With mBEEF, we obtain for UBiTe in P4/nmm (+2% biaxial strain in the (001) plane) a DOS within ~0.2 eV of EF of 0.997 states/eV per atom, a spin polarization near EF of 79.21 % and a max. atomic spin moment ms of 2.720 μ_B.
Calculations on ZrBi2Sb in Cmc21 with HSE06 hybrid DFT yield a DOS within ~0.2 eV of EF of 0.467 states/eV per atom, a modulus of rigidity (Hill average) of 40.10 GPa, an E_Hill of 101.5 GPa, a Voigt-Reuss-Hill Poisson ratio ν_VRH of 0.265, a polycrystalline P-wave velocity of 3.565 km/s and a polycrystalline shear wave velocity of 2.016 km/s.
Calculations on Cu2CoSn in F-43m with BEEF-vdW yield a DOS within ~0.2 eV of EF of 0.727 states/eV per atom and a Fermi-surface average of vF of 4.513 10⁵ m/s.
Calculations on body-centered cubic Ag (at 7.5 GPa) with rSCAN yield a DOS within ~0.2 eV of EF of 0.263 states/eV per atom and a Fermi-surface average of vF of 14.52 10⁵ m/s.
Calculations on ordered NiIr2Ga0.5Al0.5 in No. 123 with r²SCAN-L yield a DOS within ~0.2 eV of EF of 0.824 states/eV per atom, a spin polarization near EF of -54.07 % and a max. atomic spin moment ms of 0.965 μ_B.
With OFR2, we obtain for rock-salt HgSe in Fm-3m a DOS within ~0.2 eV of EF of 0.525 states/eV per atom and a Fermi-surface average of vF of 6.206 10⁵ m/s.
With LAK, we obtain for Zr3Ta3Si4 in No. 38 a DOS within ~0.2 eV of EF of 0.282 states/eV per atom.
Calculations on TiPdAu in No. 107 (-1% uniaxial strain along [110]) with r²SCAN+rVV10 yield a DOS within ~0.2 eV of EF of 0.456 states/eV per atom and a Fermi-surface average of vF of 4.111 10⁵ m/s.
With HSE06 hybrid DFT, we obtain for Sc4CoCu3 in No. 123 (-3.6% biaxial strain in the (001) plane) a DOS within ~0.2 eV of EF of 0.496 states/eV per atom and a spin polarization near EF of -2.99 %.
Calculations on Fe3Ir in No. 194 (+3% biaxial strain in the (0001) plane, other dimensions held) with r2SCAN meta-GGA yield a DOS within ~0.2 eV of EF of 1.327 states/eV per atom and a direction-averaged in-plane stress σip (positive for tension) of 19.99 GPa.
With r2SCAN meta-GGA, we obtain for RhSn in No. 198 (at 1.5 GPa) a DOS within ~0.2 eV of EF of 0.268 states/eV per atom.
With r2SCAN meta-GGA, we obtain for InTe in Pm-3m (at 6 GPa) a DOS within ~0.2 eV of EF of 0.549 states/eV per atom and a Fermi-surface average of vF of 8.050 10⁵ m/s.
With SCAN, we obtain for Sc5GaTe4 in No. 87 (at 0.5 GPa) a DOS within ~0.2 eV of EF of 0.482 states/eV per atom.
With HSE06 hybrid DFT, we obtain for Pd5PtC2 in No. 5 a DOS within ~0.2 eV of EF of 0.293 states/eV per atom.
Calculations on VRh in No. 123 with DFT-LDA yield a DOS within ~0.2 eV of EF of 1.087 states/eV per atom and a Fermi-surface average of vF of 4.441 10⁵ m/s.
With HSE06 hybrid DFT, we obtain for LuZrN2 in P4/mmm a DOS within ~0.2 eV of EF of 0.166 states/eV per atom and a Fermi-surface average of vF of 11.31 10⁵ m/s.